With transition-state theory on rev-vdW-DF2//r2SCAN+rVV10, we obtain for the reaction [C5H7O2]* + Ru(C6H6)(chd) → [C5H7O2]Ru(C6H6)* + chd (Ru(C6H6)(chd) = (benzene)(1,3-cyclohexadiene)ruthenium) at a full inhibitor layer of acetylacetone (enol) (bound by Hacac → C5H7O2* + ½ H2; 2.5 per nm²) on Ru (0001), bare (lateral cell area 1.57 nm², under 10 Pa of gas) (remark: not checked against measurements; from a constrained structure, not a true saddle; with estimated vibrations) a log10 of the net rate per site in s⁻¹, ignoring competing reactions (150 °C) of -28.1, a log10 of the net rate per site in s⁻¹, ignoring competing reactions (250 °C) of -23.0 and a log10 of the net rate per site in s⁻¹, ignoring competing reactions (350 °C) of -19.4.
With transition-state theory on optB88-vdW//r2SCAN+rVV10, we obtain for the reaction N-H* + SiMe2(nBu)(NMe2) → N-SiMe2(nBu)* + HNMe2 (SiMe2(nBu)(NMe2) = butyl(dimethylamino)dimethylsilane) on non-crystalline Si3N4 with 4.3 surface NH2 and 4.3 surface NH per square nanometer (lateral cell area 2.33 nm², under 10 Pa of gas) (remark: r2SCAN+rVV10 missed its lab check on sticking probabilities; its edge-sharing tetrahedra may be unusually reactive; one patch of a glass that a learned potential made; the slab has a lower form) a log10 of the net rate per site in s⁻¹, ignoring competing reactions (150 °C) of -8.4, a log10 of the net rate per site in s⁻¹, ignoring competing reactions (250 °C) of -7.6, a log10 of the net rate per site in s⁻¹, ignoring competing reactions (350 °C) of -7.0 and a log10 of the net rate per site in s⁻¹, ignoring competing reactions (450 °C) of -6.5.
With transition-state theory on optB88-vdW//r2SCAN+rVV10, we obtain for the reaction [C2H5O]* + Hf(NMe2)4 → NMe2* + [C2H5O]Hf(NMe2)3 (Hf(NMe2)4 = tetrakis(dimethylamido)hafnium) at a full inhibitor layer of ethanol (bound by EtOH → C2H5O* + ½ H2; 6.7 per nm²), less one molecule per cell, on clean TiN(100) surface (lateral cell area 1.78 nm², under 10 Pa of gas) (remark: not checked against measurements; other bonds change too; with estimated vibrations) a log10 of the net rate per site in s⁻¹, ignoring competing reactions (150 °C) of -28.8, a log10 of the net rate per site in s⁻¹, ignoring competing reactions (250 °C) of -24.8 and a log10 of the net rate per site in s⁻¹, ignoring competing reactions (350 °C) of -22.0.
Calculations on the reaction O-H* + HfCp2Me2 → O-Hf(C5H5)2Me* + CH4 (HfCp2Me2 = bis(cyclopentadienyl)dimethylhafnium) at a full inhibitor layer of trimethoxy(propyl)silane (bound by Si(nPr)(OMe)3 + H* → SiC5H13O2* + CH4O; 2.5 per nm²) on OH-terminated amorphous HfO2 (6.7 OH nm⁻²) (lateral cell area 1.19 nm², under 10 Pa of gas) with transition-state theory on rev-vdW-DF2//r2SCAN+rVV10 (remark: not checked against measurements; from a constrained structure, not a true saddle; one patch of a glass that a learned potential made; the final products' energy is unknown; with estimated vibrations) yield a log10 of the net rate per site in s⁻¹, ignoring competing reactions (150 °C) of -42.8, a log10 of the net rate per site in s⁻¹, ignoring competing reactions (250 °C) of -35.1 and a log10 of the net rate per site in s⁻¹, ignoring competing reactions (350 °C) of -29.9.
With transition-state theory on r2SCAN+rVV10, we obtain for the reaction Hf(NEtMe)4 → C12H31HfN4* + H* (by C-H scission; Hf(NEtMe)4 = tetrakis(ethylmethylamido)hafnium) at a full inhibitor layer of butylphosphonic acid (bound by BuPO3H2 → PC4H10O3* + ½ H2; 5.4 per nm²), less one molecule per cell, on W (110), bare (lateral cell area 1.48 nm², under 10 Pa of gas) (remark: not checked against measurements; a higher saddle may lie on the way; an unconfirmed saddle; assumes that the H is carried off; the reference layer relaxed to a lower form; with estimated vibrations) a log10 of the net rate per site in s⁻¹, ignoring competing reactions (150 °C) of -27.0, a log10 of the net rate per site in s⁻¹, ignoring competing reactions (250 °C) of -23.3 and a log10 of the net rate per site in s⁻¹, ignoring competing reactions (350 °C) of -20.7.
Calculations on the reaction [C2H2N3]* + Mo(CO)6 → [C2H2N3]Mo(CO)5* + CO at a full inhibitor layer of 1,2,4-triazole (bound by triazole + OH* → C2H2N3* + H2O; 3.4 per nm²), less one molecule per cell, on amorphous SiO2 with 4.1 OH per nm² (1.45 nm² cell, gas at 10 Pa) with transition-state theory on r2SCAN+rVV10 (remark: not checked against measurements; from a constrained structure, not a true saddle; one patch of a glass that a learned potential made; the slab has a lower form; with estimated vibrations) yield a log10 of the net rate per site in s⁻¹, ignoring competing reactions (150 °C) of -9.7, a log10 of the net rate per site in s⁻¹, ignoring competing reactions (250 °C) of -7.9 and a log10 of the net rate per site in s⁻¹, ignoring competing reactions (350 °C) of -6.7.
With transition-state theory on HSE06-D3(BJ)//r2SCAN+rVV10, we obtain for the reaction MoCl5 → MoCl4* + Cl* at a full inhibitor layer of butanethiol (bound by BuSH + OH* → C4H9S* + H2O; 4.1 per nm²), less one molecule per cell, on amorphous WO3 with 4.1 OH per nm² (a model of tungsten's native oxide) (1.46 nm² cell, gas at 10 Pa) (remark: not checked against measurements; a product has no bond to the surface, and might desorb; from a constrained structure, not a true saddle; one patch of a glass that a learned potential made; the product can fall back, so it assumes a further step that takes 1 s; with estimated vibrations) a log10 of the net rate per site in s⁻¹, ignoring competing reactions (250 °C) of -1.0, a log10 of the net rate per site in s⁻¹, ignoring competing reactions (400 °C) of -1.0 and a log10 of the net rate per site in s⁻¹, ignoring competing reactions (550 °C) of -3.2.
With transition-state theory on HSE06-D3(BJ)//r2SCAN+rVV10, we obtain for the reaction O-H* + Ru(acac)2(CO)2 → O-Ru(acac)(CO)2* + Hacac (Ru(acac)2(CO)2 = bis(acetylacetonato)dicarbonylruthenium) on OH-terminated amorphous Ta2O5 (4.7 OH nm⁻²) (lateral cell area 1.27 nm², under 10 Pa of gas) (remark: r2SCAN+rVV10 missed its lab check on sticking probabilities; crowded by its periodic images; one patch of a glass that a learned potential made; the saddle may be that of another motion; the slab has a lower form) a log10 of the net rate per site in s⁻¹, ignoring competing reactions (150 °C) of -1.7, a log10 of the net rate per site in s⁻¹, ignoring competing reactions (250 °C) of 1.0, a log10 of the net rate per site in s⁻¹, ignoring competing reactions (350 °C) of 0.6 and a log10 of the net rate per site in s⁻¹, ignoring competing reactions (450 °C) of 0.0.
With transition-state theory on rev-vdW-DF2//r2SCAN+rVV10, we obtain for the reaction MoCl5 → MoCl5* (between the inhibitors) at a full inhibitor layer of aniline (bound by aniline + OH* → C6H6N* + H2O; 3.6 per nm²) on wz-CoO(0001) with 5.7 bridging OH nm⁻², as a model of the native oxide on cobalt (lateral cell area 1.40 nm², under 10 Pa of gas) (remark: not checked against measurements; from a constrained structure, not a true saddle; its electronic state is in doubt; the adsorbed precursor is ionized, so this holds only at about one per cell; the product can fall back, so it assumes a further step that takes 1 s; the top may be a constrained point on the way into the layer; this method nearly closes the oxide's gap; with estimated vibrations) a log10 of the net rate per site in s⁻¹, ignoring competing reactions (250 °C) of 4.1, a log10 of the net rate per site in s⁻¹, ignoring competing reactions (400 °C) of 3.9 and a log10 of the net rate per site in s⁻¹, ignoring competing reactions (550 °C) of 1.2.
Calculations on the reaction GaCl3 → GaCl2* + Cl* at a full inhibitor layer of aniline (bound by aniline → C6H6N* + ½ H2; 2.6 per nm²) on Mo (110), bare (lateral cell area 1.54 nm², under 10 Pa of gas) with transition-state theory on r2SCAN+rVV10 (remark: not checked against measurements; from a constrained structure, not a true saddle; the inhibitors move aside, over an unknown barrier; the product can fall back, so it assumes a further step that takes 1 s; with estimated vibrations) yield a log10 of the net rate per site in s⁻¹, ignoring competing reactions (150 °C) of -6.0, a log10 of the net rate per site in s⁻¹, ignoring competing reactions (250 °C) of -4.9 and a log10 of the net rate per site in s⁻¹, ignoring competing reactions (350 °C) of -5.3.
Calculations on the reaction MoO2Cl2 → MoO2Cl* + Cl* at a full inhibitor layer of (dimethylamino)trimethylsilane (bound by SiMe3(NMe2) + H* → SiC3H9* + C2H7N; 3.4 per nm²), less one molecule per cell, on OH-terminated amorphous InGaZnO4 (6.9 OH nm⁻²) (lateral cell area 1.16 nm², under 10 Pa of gas) with transition-state theory on optB88-vdW//r2SCAN+rVV10 (remark: not checked against measurements; one patch of a glass that a learned potential made; the product can fall back, so it assumes a further step that takes 1 s; the slab has a lower form; with estimated vibrations) yield a log10 of the net rate per site in s⁻¹, ignoring competing reactions (250 °C) of 2.5, a log10 of the net rate per site in s⁻¹, ignoring competing reactions (400 °C) of -1.0 and a log10 of the net rate per site in s⁻¹, ignoring competing reactions (550 °C) of -3.1.
With transition-state theory on optB88-vdW//r2SCAN+rVV10, we obtain for the reaction O-H* + hexyne → O-(hexyne·H)* (hexyne = 3-hexyne) on OH-terminated amorphous TiO2 (4.1 OH nm⁻²) (lateral cell area 1.46 nm², under 10 Pa of gas) (remark: r2SCAN+rVV10 missed its lab check on sticking probabilities; one patch of a glass that a learned potential made; the product can fall back, so it assumes a further step that takes 1 s; the saddle may be that of another motion) a log10 of the net rate per site in s⁻¹, ignoring competing reactions (150 °C) of -0.8, a log10 of the net rate per site in s⁻¹, ignoring competing reactions (250 °C) of -3.5, a log10 of the net rate per site in s⁻¹, ignoring competing reactions (350 °C) of -5.4 and a log10 of the net rate per site in s⁻¹, ignoring competing reactions (450 °C) of -6.7.
Calculations on the reaction O-H* + SiMe2Cl2 → O-SiMe2Cl* + HCl (SiMe2Cl2 = dichlorodimethylsilane) on OH-terminated amorphous Al2O3 (7.2 OH nm⁻²) (lateral cell area 1.11 nm², under 10 Pa of gas) with transition-state theory on ωB97M-V//r2SCAN+rVV10 (remark: r2SCAN+rVV10 missed its lab check on sticking probabilities; one patch of a glass that a learned potential made; the adsorbed product is no minimum; the slab has a lower form) yield a log10 of the net rate per site in s⁻¹, ignoring competing reactions (150 °C) of 4.4, a log10 of the net rate per site in s⁻¹, ignoring competing reactions (250 °C) of 4.3, a log10 of the net rate per site in s⁻¹, ignoring competing reactions (350 °C) of 4.3 and a log10 of the net rate per site in s⁻¹, ignoring competing reactions (450 °C) of 4.2.
With transition-state theory on optB88-vdW//r2SCAN+rVV10, we obtain for the reaction O-H* + Hf(MeCp)2Me2 → O-Hf(MeCp)Me2* + MeCpH (Hf(MeCp)2Me2 = dimethylbis(methylcyclopentadienyl)hafnium) on hydroxylated monoclinic ZrO2(-111) with 4.5 bridging OH nm⁻² (lateral cell area 1.33 nm², under 10 Pa of gas) (remark: r2SCAN+rVV10 missed its lab check on sticking probabilities; a lower path may exist; with estimated vibrations) a log10 of the net rate per site in s⁻¹, ignoring competing reactions (150 °C) of -1.5, a log10 of the net rate per site in s⁻¹, ignoring competing reactions (250 °C) of -1.6, a log10 of the net rate per site in s⁻¹, ignoring competing reactions (350 °C) of -1.7 and a log10 of the net rate per site in s⁻¹, ignoring competing reactions (450 °C) of -1.8.
With transition-state theory on r2SCAN+rVV10, we obtain for the reaction [CHO2]* + Hf(NMe2)4 → NMe2* + [CHO2]Hf(NMe2)3* (Hf(NMe2)4 = tetrakis(dimethylamido)hafnium) at a full inhibitor layer of HCOOH (bound by HCOOH → CHO2* + ½ H2; 6.7 per nm²) on bare Cu(111) (1.48 nm² cell, gas at 10 Pa) (remark: not checked against measurements; a by-product's leaving isn't counted; from a constrained structure, not a true saddle; other bonds change too; the product can fall back, so it assumes a further step that takes 1 s; with estimated vibrations) a log10 of the net rate per site in s⁻¹, ignoring competing reactions (150 °C) of -9.2, a log10 of the net rate per site in s⁻¹, ignoring competing reactions (250 °C) of -8.5 and a log10 of the net rate per site in s⁻¹, ignoring competing reactions (350 °C) of -9.2.
With transition-state theory on rev-vdW-DF2//r2SCAN+rVV10, we obtain for the reaction O-H* + HfCpCl3 → O-Hf(C5H5)Cl2* + HCl (HfCpCl3 = trichloro(cyclopentadienyl)hafnium) on model native oxide of Cu: Cu2O(100), bridging OH coverage 5.6 per nm² (lateral cell area 1.43 nm², under 10 Pa of gas) (remark: this method missed its lab check on sticking probabilities; includes a rearrangement of the surface) a log10 of the net rate per site in s⁻¹, ignoring competing reactions (150 °C) of 3.0, a log10 of the net rate per site in s⁻¹, ignoring competing reactions (250 °C) of 2.1, a log10 of the net rate per site in s⁻¹, ignoring competing reactions (350 °C) of 1.4 and a log10 of the net rate per site in s⁻¹, ignoring competing reactions (450 °C) of 1.0.